{"compound": "bare TiN(100)", "system": "reaction Y(MeCp)3 → C18H20Y* + H* (by C-H scission, on the surface's metal atoms; Y(MeCp)3 = tris(methylcyclopentadienyl)yttrium) at a full inhibitor layer of aniline (bound by aniline → C6H6N* + ½ H2; 4.5 per nm²), 1.78 nm² cell, gas at 10 Pa", "method": "transition-state theory on optB88-vdW//r2SCAN+rVV10", "remark": "not checked against measurements; a higher saddle may lie on the way; from a constrained structure, not a true saddle; with estimated vibrations", "Arrhenius activation energy of the reaction from the adsorbed state at 250 °C [eV]": 3.16, "log10 of the first-order rate constant for reaction of the adsorbed species, in s⁻¹, at 250 °C": -17.1, "log10 of the reaction probability at 250 °C": -29.1}
{"compound": "bare NiAl(110) surface", "system": "reaction Ru(EtCp)2 → Ru(EtCp)* + EtCp* (Ru(EtCp)2 = bis(ethylcyclopentadienyl)ruthenium), 0.92 nm² cell, gas at 10 Pa", "method": "transition-state theory on r2SCAN+rVV10", "remark": "this method missed its lab check on sticking probabilities; a lower path may exist; crowded by its periodic images; with estimated vibrations", "log10 of the forward prefactor in s⁻¹ at 250 °C, with the adsorbed state as the initial state": 12.7, "log10 of the first-order rate constant for reaction of the adsorbed species, in s⁻¹, at 250 °C": -5.5}
{"compound": "bare C54-TiSi2(001)", "system": "reaction [C2H3O2]* + Hf(NMe2)4 → NMe2* + [C2H3O2]Hf(NMe2)3* (Hf(NMe2)4 = tetrakis(dimethylamido)hafnium) at a full inhibitor layer of acetic acid (bound by AcOH → C2H3O2* + H*; 3.2 per nm²), less one molecule per cell,, 1.57 nm² cell, gas at 10 Pa", "method": "transition-state theory on optB88-vdW//r2SCAN+rVV10", "remark": "not checked against measurements; an unconfirmed saddle; the product can fall back, so it assumes a further step that takes 1 s; the slab has a lower form; with estimated vibrations", "log10 of the net rate per site in s⁻¹ at 150 °C, ignoring competing reactions": -10.6, "log10 of the net rate per site in s⁻¹ at 250 °C, ignoring competing reactions": -8.3}
{"compound": "hydroxylated monoclinic ZrO2 (-111) surface with a bridging OH density of 4.5 nm⁻²", "system": "reaction MoCl5 → MoCl4* + Cl* at a full inhibitor layer of ethanol (bound by EtOH + OH* → C2H5O* + H2O; 4.5 per nm²), 1.33 nm² cell", "method": "rev-vdW-DF2//r2SCAN+rVV10", "remark": "not checked against measurements; in the adsorbed product the ligand only bridges to the surface", "reaction energy to the adsorbed products, relative to the separated reactants [eV]": -0.75}
{"compound": "hydroxylated wz-ZnO(0001) slab with a bridging OH surface density of 5.6 nm⁻²", "system": "reaction O-H* + Hf(NMe2)4 → O-Hf(NMe2)3* + HNMe2 (Hf(NMe2)4 = tetrakis(dimethylamido)hafnium) at a full inhibitor layer of (dimethylamino)trimethylsilane (bound by SiMe3(NMe2) + H* → SiC3H9* + C2H7N; 2.8 per nm²), less one molecule per cell,, 1.44 nm² cell, gas at 10 Pa", "method": "transition-state theory on optB88-vdW//r2SCAN+rVV10", "remark": "not checked against measurements; other bonds change too; the polar slab has an unscreened field; with estimated vibrations", "Arrhenius activation energy of the reaction from the adsorbed state at 250 °C [eV]": 0.62, "log10 of the first-order rate constant for reaction of the adsorbed species, in s⁻¹, at 250 °C": 7.1, "log10(k_rev/s⁻¹) at 250 °C": 9.1, "log10 of the reaction probability at 250 °C": -0.7}
{"compound": "native oxide of tungsten, modeled as amorphous WO3 with 4.1 OH per nm²", "system": "reaction C2H5O* + H2O → EtOH + OH* at a full inhibitor layer of ethanol (bound by EtOH + OH* → C2H5O* + H2O; 3.4 per nm²), 1.46 nm² cell, gas at 10 Pa", "method": "transition-state theory on optB88-vdW//r2SCAN+rVV10", "remark": "r2SCAN+rVV10 missed its lab check on layers' densities and losses; a lower path may exist; one patch of a glass that a learned potential made; the loss may only thin the layer", "log10 of the net rate per site in s⁻¹ at 150 °C, ignoring competing reactions": -7.4, "log10 of the net rate per site in s⁻¹ at 250 °C, ignoring competing reactions": -5.4, "log10 of the net rate per site in s⁻¹ at 350 °C, ignoring competing reactions": -4.0, "log10 of the net rate per site in s⁻¹ at 450 °C, ignoring competing reactions": -3.0}
{"compound": "Co native oxide surface model: wurtzite CoO(0001), 5.7 OH/nm², all bridging", "system": "reaction C4H9S* + H2O → BuSH + OH* at a full inhibitor layer of butanethiol (bound by BuSH + OH* → C4H9S* + H2O; 5.7 per nm²), 1.40 nm² cell", "method": "r2SCAN+rVV10", "zero-point energy correction to the transition-state energy relative to the separated reactants [eV]": -0.03}
{"compound": "bare Cu(100)", "system": "reaction MoCl5 → MoCl4* + Cl* at a full inhibitor layer of (dimethylamino)trimethylsilane (bound by SiMe3(NMe2) → SiC5H14N* + ½ H2; 2.0 per nm²), less one molecule per cell,, 1.01 nm² cell, gas at 10 Pa", "method": "transition-state theory on optB88-vdW//r2SCAN+rVV10", "remark": "not checked against measurements; the product can fall back, so it assumes a further step that takes 1 s; with estimated vibrations", "log10 of the net rate per site in s⁻¹ at 250 °C, ignoring competing reactions": -1.0, "log10 of the net rate per site in s⁻¹ at 400 °C, ignoring competing reactions": -0.6, "log10 of the net rate per site in s⁻¹ at 550 °C, ignoring competing reactions": -0.4}